A (0001)-oriented surface of Sr2(CN2)F2 (space group P63/mmc) was studied in band alignment in G0W0 (on r2SCAN's bands), where its ionisation energy of the most stable surface (G₀W₀) equals 7.06 eV and its depth of the G0W0 conduction band minimum below the vacuum level at the most stable surface equals 0.63 eV.

Within band alignment in G0W0 (on r2SCAN's bands), a (0001)-oriented surface of hexagonal Dy2O3 (remark: about 0.6 eV less on a face of like energy; 4f levels left out) is found to have an ionisation energy of the most stable surface (G₀W₀) of 7.67 eV and a depth of the G0W0 conduction band minimum below the vacuum level at the most stable surface of 1.27 eV.

Within band alignment in G0W0 (on r2SCAN's bands), the (100) surface of Li2PbZnS4 (space group I-4) is found to have an ionisation energy of the most stable surface (G₀W₀) of 6.85 eV and a G0W0 electron affinity of 4.30 eV.

A (100)-oriented surface of β-PbO (space group Pbcm) was studied in band alignment in G0W0 (on r2SCAN's bands), where its ionisation energy of the most stable surface (G₀W₀) equals 5.71 eV and its G0W0 electron affinity equals 2.51 eV.

A (110)-oriented surface of Y2O2(CO3) (space group Cmcm) was studied in band alignment in G0W0 (on r2SCAN's bands), where its ionisation energy of the most stable surface (G₀W₀) equals 8.39 eV and its depth of the G0W0 conduction band minimum below the vacuum level at the most stable surface equals 1.41 eV.

A (001)-oriented surface of KNaBaO2 (space group P21/m) was studied in band alignment in G0W0 (on r2SCAN's bands), where its ionisation energy of the most stable surface (G₀W₀) equals 3.52 eV and its G0W0 electron affinity equals -1.19 eV.

Within band alignment in G0W0 (on r2SCAN's bands), a (001)-oriented surface of Cd7P2O4S6F4 (space group P-4) is found to have an ionisation energy of the most stable surface (G₀W₀) of 8.55 eV and a G0W0 electron affinity of 5.77 eV.

The (001) surface of Cs3BaSrBiO6 (space group C2) was studied in G₀W₀@r2SCAN, with the vacuum from r2SCAN (remark: about 1.4 eV more on a face of like energy), where its ionisation energy of the most stable surface (G₀W₀) equals 3.02 eV and its G0W0 electron affinity equals -0.40 eV.